PBEsol run on monoclinic Co₄Fe₄Pd₃PtNi₄ (C2/m) finished: total magnetic moment per atom = 1.4 μB/atom
LDA run on CoSbO4 (C2/c) finished: total magnetic moment per atom = 0.3 μB/atom
r2SCAN run on FeCo2B, (010) film, about 10 Å thick finished: total magnetic moment per atom = 1.4 μB/atom
LDA run on hexagonal MnGe (manganese monogermanide) (P6/mmm), (101̄1) surface plane, 10.8 Å film finished: total magnetic moment per atom = 1.3 μB/atom
MGGAC run on monoclinic aluminum vanadium oxide Al₂V₂O₇ (C2/c) finished: total magnetic moment per atom = 0.2 μB/atom
PBEsol run on (101̄0)-oriented hexagonal manganese copper germanide Mn₃Cu₄Ge₂ surface (P6̄2m), 17.9 Å film finished: total magnetic moment per atom = 1.1 μB/atom
HSE06 run on chromium platinum boride Cr₂Pt₆B, film with its surfaces parallel to the (111) planes, about 14 Å thick (on the ordered crystal's own axes), with V for the outermost Cr finished: total magnetic moment per atom = 0.7 μB/atom
mBEEF run on trigonal strontium ruthenium osmium oxide SrRuOsO₆ (P312) finished: total magnetic moment per atom = 0.0 μB/atom
HSE03 run on Fe3As (P63/mmc), (10-10) surface, 4.3 Å film finished: total magnetic moment per atom = 2.1 μB/atom
LDA run on KGeVCl6 (P312), (11-20) surface, 9.8 Å film finished: total magnetic moment per atom = 0.2 μB/atom
PBEsol run on RbCrSe2 (R3m), (11-20) surface, 5.7 Å film finished: total magnetic moment per atom = 0.6 μB/atom
r2SCAN run on tetragonal intermetallic Co₂PdNi (I4̄m2) finished: total magnetic moment per atom = 1.2 μB/atom
PBEsol run on (110)-oriented monoclinic iron oxide Fe₅O₈ surface (C2/m), 9.5 Å film finished: total magnetic moment per atom = 1.2 μB/atom
HSE06 run on FePt4Pd4 (I4/mmm), (110) surface, 17.4 Å film finished: total magnetic moment per atom = 0.8 μB/atom
r2SCAN run on Zr3Fe (P4/mmm), (110) surface, 9.0 Å film (remark: doubtful) finished: total magnetic moment per atom = 0.2 μB/atom
PBEsol run on ScVO3 (R-3), (11-20) surface, 5.1 Å film finished: total magnetic moment per atom = 0.4 μB/atom
HSEsol run on orthorhombic intermetallic Ni₂Rh₂Pd (Immm) finished: total magnetic moment per atom = 0.9 μB/atom
r2SCAN run on (110)-oriented tetragonal intermetallic FePt₅ surface (P4/mmm), 7.7 Å film finished: total magnetic moment per atom = 0.7 μB/atom
PBEsol run on tetragonal intermetallic Ti₂FeIr (P4/mmm) finished: total magnetic moment per atom = 0.1 μB/atom
r2SCAN run on (101̄1)-oriented trigonal calcium iridium oxide CaIr₂O₆ surface (P3̄1m), 6.6 Å film (remark: doubtful) finished: total magnetic moment per atom = 0.0 μB/atom
HSE06 run on monoclinic osmium ruthenium iron phosphide OsRuFe₂P₄ (Pm) finished: total magnetic moment per atom = 0.2 μB/atom
r2SCAN run on (010)-oriented orthorhombic niobium titanium vanadium oxide Nb₂TiVO₈ surface (Imm2), 10.0 Å film (remark: doubtful: a label or description may not fit the structure that was computed) finished: total magnetic moment per atom = 0.2 μB/atom
r2SCAN+rVV10 run on (101)-oriented tetragonal chromium cobalt boride Cr₂CoB₂ surface (P4/mbm), 6.5 Å film finished: total magnetic moment per atom = 1.0 μB/atom
PBEsol run on CaMn2Bi2 (P21/m), (010) surface, 8.1 Å film (remark: not the ground state) finished: total magnetic moment per atom = 1.4 μB/atom